Compound & Symmetry & Case & expt. & Theory & Remark & Result \\
\hline
In2Ga3P5 & R3m & (11-20) surface, 4.0 Å film & - & PBEsol & - & electron affinity 3.78 eV \\
WMo2 & P-3m1 & - & - & LDA (VWN) & - & electronic DOS in a window of about ±0.4 eV centered on the Fermi energy 0.620 states/eV per atom \\
orthorhombic PtSi & Pnma, #62 & (010) surface plane, 7.2 Å thick layer & - & PBEsol & - & surface formation energy 1.71 J/m² \\
InGaSSe & R3m & sheet, 2 layers & - & PBE+D3(BJ) & - & computed band gap 1.18 eV \\
rhombohedral titanium vanadium carbide TiVC2 & R-3m, #166 & (10-10) surface plane, 5.2 Å thick layer & - & PBE & - & ⟨dNN⟩ 1.935 angstrom; slab thickness between the outermost nuclei 4.185 angstrom; shortest nearest-neighbor distance 1.844 angstrom \\
triclinic tantalum niobium tungsten oxide TaNb2WO8 & P-1, #2 & - & - & PBE & - & electronic DOS in a window of about ±0.4 eV centered on the Fermi energy 0.449 states/eV per atom \\
orthorhombic zirconium platinum germanide ZrPtGe2 & Pmn21, #31 & neutral Zr_i center, 32 atoms per supercell, pure elements as reference & - & r2SCAN & doubtful: it includes the strain energy of another functional's geometry & ΔEf 1.59 eV \\
tetragonal hafnium titanium oxide HfTiO4 & I-4m2, #119 & - & HfTiO4 (orthorhombic, Pbcn): optical gap = 3.42 eV (film, annealed, indirect allowed transition, XPS Hf:Ti 0.38:0.62, optical absorption) & PBE & - & computed largest Eg near the Fermi energy 2.256 eV; computed HOMO-LUMO gap 2.256 eV \\
LiBiCl4 & C2/m & - & - & r2SCAN+rVV10 & - & computed band gap 3.19 eV \\
monoclinic Hf2ZrC2N & C2, #5 & - & - & PBEsol & - & computed band gap 0.00 eV \\
orthorhombic intermetallic AuCuSn2 & Imm2, #44 & (010) surface plane, 15.7 Å thick layer & - & r2SCAN & - & electronic DOS in a window of about ±0.2 eV centered on the Fermi energy 0.419 states/eV per atom \\
tetragonal indium aluminum nitride InAlN2 & I-42d, #122 & Ge_In center, (001) biaxial strain ε∥ = +1.2% (ordered-cell indexing), 1 of 8 sublattice sites & - & MACE-MPA-0 (machine-learned potential) & - & substitution energy E_sub -0.09 eV \\
tetragonal GeSiO4 & P-421m, #113 & (100) surface plane, 8.7 Å thick layer & - & LDA & - & electron affinity 5.81 eV \\
tetragonal ZrHfGe2O8 & I-4, #82 & neutral V_Ge center (site 1 of 2), 24 atoms per supercell, pure elements as reference & - & LDA & doubtful: it includes the strain energy of another functional's geometry & ΔEf 11.81 eV \\
monoclinic Bi2Sb2S3Te3 & Cm, #8 & isolated sheet, 2 ML & - & r2SCAN+rVV10 & doubtful & electron affinity 4.67 eV \\
orthorhombic iridium palladium nickel silicide IrPd2Ni3Si3 & Amm2, #38 & - & - & PET-OMat-S (machine-learned potential) & - & atomic volume 12.7 Å³/atom \\
α-PbO2-type SnO2 & Pbcn, #60 & (001) surface plane, 10.5 Å thick layer & SnO2 (P42/mnm): electron affinity = 4.8 eV & LDA & - & electron affinity 7.01 eV \\
orthorhombic copper zinc oxide Cu3ZnO4 & Pmmm, #47 & - & - & LDA & - & electronic DOS in a window of about ±0.4 eV centered on the Fermi energy 0.653 states/eV per atom \\
monoclinic intermetallic CoNiCuSn & P21/m, #11 & (010) surface plane, 4.3 Å thick layer & - & r2SCAN & doubtful: it includes the strain energy of another functional's geometry & surface formation energy 1.23 J/m² \\
GaAlAsSb & P3m1 & (11-20) surface, 8.3 Å film & - & LAK & - & electron affinity 3.80 eV \\
cubic intermetallic Ir3In & Pm-3m, #221 & Zn_In center, sublattice concentration 1/8 & - & r2SCAN & - & unit cell dimension a 3.947 angstrom; average distance from the impurity site to the 12 nearest atoms 2.737 angstrom; ΔV/V (per-atom volumes) -1.031 % \\
orthorhombic tantalum niobium oxide TaNbO5 & Pmn21, #31 & - & - & SevenNet-l3i5 (machine-learned potential) & - & heat of formation -2.69 eV/atom \\
monoclinic magnesium zinc cadmium oxide MgZn2Cd2O5 & Cm, #8 & - & - & PBEsol & - & mean interatomic distance between zinc and its 4 nearest neighbouring atoms 1.979 angstrom; mean interatomic distance between cadmium and its 4 nearest neighbouring atoms 2.183 angstrom \\
tetragonal CuLaOS & P4/nmm, #129 & - & band gap = 3.1 eV (ZrCuSiAs type, direct) & PBE & - & computed lowest direct band-gap energy E_dir 1.694 eV \\
trigonal calcium zinc antimonide CaZn2Sb2 & P-3m1, #164 & (10-11) surface plane, 6.9 Å thick layer & - & PBE & - & IP 4.26 eV \\
zirconium carbide ZrC & - & film, in (001) orientation,, ca. 9 Å thick, outermost zirconium exchanged for hafnium & - & PBE & - & ⟨dNN⟩ 2.291 angstrom; thickness between the outermost atoms 7.038 angstrom; nearest-neighbour separation between a substitutional atom and the host film 2.234 angstrom \\
hexagonal tungsten molybdenum nitride W4MoN5 & P-6m2, #187 & B_N center (site 1 of 3), sublattice concentration 1/20 & - & PBEsol & - & substitution energy E_sub -1.10 eV \\
Ga3AlSb4 & Cm & neutral Al-on-Ga antisite (site 4 of 4), 32-atom cell, from the pure elements & - & PBEsol & - & ΔEf -0.01 eV \\
4H-Ge & - & neutral V_Ge center (site 1 of 2), 32 atoms per supercell, pure elements as reference & - & PBE & doubtful & ΔEf 2.14 eV \\
α-cristobalite SiO2 & P41212, #92 & (001) surface plane, 7.1 Å thick layer & SiO2 (amorphous): electron affinity = 0.9 eV (300 K, approximate) & r2SCAN & - & electron affinity 4.35 eV \\
monoclinic AgNaH2F4 & C2/m, #12 & (010) surface plane, 7.0 Å thick layer & - & PBEsol & - & slab thickness between the outermost nuclei 5.380 angstrom; shortest nearest-neighbor distance 1.094 angstrom \\
orthorhombic cobalt boride CoB & Pnma, #62 & (001) surface plane, 7.8 Å thick layer & - & LDA & - & electronic DOS in a window of about ±0.2 eV centered on the Fermi energy 0.719 states/eV per atom \\